Calculated properties

| Formula | Space group | Functional | Result |
|---|---|---|---|
| LiTa3B8 | P6/mmm | r2SCAN meta-GGA | resistivity–mean free path product along the worst axis 58.9 ×10⁻¹⁶ Ω m² |
| monoclinic Mo8NbTa2 | C2/m, No. 12 | r2SCAN meta-GGA | resistivity–mean free path product along the worst axis 10.4 ×10⁻¹⁶ Ω m² |
| tetragonal InZn3Cu4La2 | P-4m2, No. 115 | r2SCAN meta-GGA | resistivity–mean free path product along the worst axis 24.1 ×10⁻¹⁶ Ω m² |
| orthorhombic ZnRhMg | Imma, No. 74 | r2SCAN meta-GGA | resistivity–mean free path product along the worst axis 23.5 ×10⁻¹⁶ Ω m² |
| Rb6KO4 | P63mc | r²SCAN+rVV10 | resistivity–mean free path product along the worst axis 181 ×10⁻¹⁶ Ω m²; current spin polarization -100 % |
| tetragonal PdRhMo | I4mm, No. 107 | r2SCAN meta-GGA | resistivity–mean free path product along the worst axis 13.1 ×10⁻¹⁶ Ω m² |
| trigonal Mn3LiSe2S4 | P-3m1, No. 164 | r²SCAN+rVV10 | resistivity–mean free path product along the worst axis 56.5 ×10⁻¹⁶ Ω m²; current spin polarization 90 % |
| orthorhombic ScAgSbS4 | Imma, No. 74 | r2SCAN meta-GGA | resistivity–mean free path product along the worst axis 49.7 ×10⁻¹⁶ Ω m² |
| Zr5Pb3P | P63/mcm | r2SCAN meta-GGA | resistivity–mean free path product along the worst axis 33.8 ×10⁻¹⁶ Ω m² |
| tetragonal AuPtZr4 | P4/mcc, No. 124 | r2SCAN meta-GGA | resistivity–mean free path product along the worst axis 26.2 ×10⁻¹⁶ Ω m² |
| tetragonal InY2La | P4/mmm, No. 123 | r2SCAN meta-GGA | resistivity–mean free path product along the worst axis 51.9 ×10⁻¹⁶ Ω m² |
| tetragonal FeCu2O4 | I4_1/amd, No. 141 | r²SCAN+U | resistivity–mean free path product along the worst axis 647 ×10⁻¹⁶ Ω m²; current spin polarization -100 % |
| monoclinic Ni3AsP | P2_1/c, No. 14 | r2SCAN meta-GGA | resistivity–mean free path product along the worst axis 31.9 ×10⁻¹⁶ Ω m² |
| orthorhombic InHf3C | Cmcm, No. 63 | r2SCAN meta-GGA | resistivity–mean free path product along the worst axis 37.5 ×10⁻¹⁶ Ω m² |
| tetragonal AgCoCa2N | P4/mmm, No. 123 | r2SCAN meta-GGA | resistivity–mean free path product along the worst axis 20.9 ×10⁻¹⁶ Ω m² |
| monoclinic InAgBa2 | P2_1/m, No. 11 | r2SCAN meta-GGA | resistivity–mean free path product along the worst axis 341 ×10⁻¹⁶ Ω m² |